| crystal | space group | case | method | remark | result |
|---|---|---|---|---|---|
| AuScSnS3 | Cmcm | - | DFT (r2SCAN) | - | Au RMS displacement per axis at 0 K 0.040 Å; Sc RMS displacement per axis at 0 K 0.052 Å; Sn RMS displacement per axis at 0 K 0.047 Å; S RMS displacement per axis at 0 K 0.053 Å |
| Bi$_2$SrO$_4$ | R$\bar{3}$m | p-type conduction | r²SCAN with spin–orbit coupling | - | peak thermoelectric power factor per relaxation time at room temperature 19 ×10¹⁰ W/(m K² s); peak thermoelectric power factor per relaxation time at 600 K 35 ×10¹⁰ W/(m K² s); peak thermoelectric power factor per relaxation time at 900 K 43 ×10¹⁰ W/(m K² s) |
| CrZnTeO$_6$ | P$\bar{3}$1c | - | DFT (r2SCAN) | - | phonon cutoff frequency 730 cm⁻¹; average phonon frequency 397 cm⁻¹; first-moment Debye temperature 761 K; max. phononic bandgap width 26 cm⁻¹; zero-point energy (ZPE) 73.8 meV atom⁻¹; specific heat at constant volume at 298 K 0.477 J g⁻¹ K⁻¹ |
| Ag2GeTe3 | Cc | - | r²SCAN+rVV10 | - | D(E$_F$) with spin-orbit interaction 0.003 per eV per atom |
| Zn$_2$GeSe$_4$ | I$\bar{4}$2m | - | DFT (r2SCAN) | - | C$_{11}$ 60.9 GPa; C$_{12}$ 22.3 GPa; C$_{13}$ 35.3 GPa; C$_{33}$ 62.8 GPa; C$_{44}$ 36.3 GPa; C$_{66}$ 27.2 GPa |
| Sn$_2$Zn$_2$SbAs$_3$ | C2 | p-type conduction | r²SCAN with spin–orbit coupling | The undoped crystal's own electrons and holes change the coefficient by 10 μV/K or more up to 10¹⁸ per cm³ at 300 K, up to 10¹⁹ at 600 K and up to 10¹⁹ at 900 K, and the second set's often at heavier doping and lower temperature too. Those values, of which some even have their sign reversed, hang on the gap, and on giving electrons and holes the same relaxation time. r2SCAN usually makes a gap too narrow. HSE06 gives these bands a gap of 0.46 eV | Seebeck coefficient α for a doping density of 1e+18/cm³ at 900 K -73 uV/K; Seebeck coefficient α for a doping density of 1e+19/cm³ at 900 K 137 uV/K; Seebeck coefficient α for a doping density of 1e+20/cm³ at 900 K 210 uV/K; Seebeck coefficient α for a doping density of 1e+21/cm³ at 900 K 95 uV/K |
| tetravanadium heptoxide | P$\bar{1}$ | - | hybrid DFT (HSE06) | - | ε$_∞$ 6.64; refractive index n 2.58; optical anisotropy Δn 0.354; below-gap reflectance 0.194; clamped-ion polarisability 17.4 Å³ per formula unit |
| full-Heusler SnPd$_2$Y | - | - | DFT (r2SCAN) | - | F$_{vib}$ including zero-point energy at 50 K 17 meV atom⁻¹; F$_{vib}$ including zero-point energy at 100 K 9 meV atom⁻¹; F$_{vib}$ including zero-point energy at 200 K -22 meV atom⁻¹; F$_{vib}$ including zero-point energy at 298 K -65 meV atom⁻¹; F$_{vib}$ including zero-point energy at 600 K -240 meV atom⁻¹; F$_{vib}$ including zero-point energy at 1000 K -533 meV atom⁻¹ |
| Sn$_5$O$_6$ | P2$_1$/c | - | r²SCAN+rVV10 and r²SCAN | - | electron Fröhlich coupling constant 1.02; e⁻ polaron binding energy 62 meV; polaron mass for electrons 0.73 m_e; hole Fröhlich parameter α$_h$ 1.12; binding energy E$_{pol}$ of a hole polaron 68 meV; hole-polaron mass m$_{pol}$ 0.94 m_e |
| MnSr$_3$As$_3$ | Pnma | at T = 300 K | r²SCAN+rVV10 | - | cubic force at classical thermal amplitudes (% of harmonic) 20; percentage of the inverse lifetime of heat-carrying phonons due to four-phonon collisions 7; Wigner coherence term as a percentage of total κ$_L$ 11 |
| In$_3$SbS$_2$ | Pmn2$_1$ | - | r²SCAN+rVV10 | - | formation enthalpy -0.44 eV/atom |
| rocksalt rubidium iodide | Fm$\bar{3}$m | conduction electrons | r²SCAN with spin–orbit coupling | - | Seebeck coefficient α for a doping density of 1e+18/cm³ at 600 K -445 uV/K; Seebeck coefficient α for a doping density of 1e+19/cm³ at 600 K -252 uV/K; Seebeck coefficient α for a doping density of 1e+20/cm³ at 600 K -93 uV/K |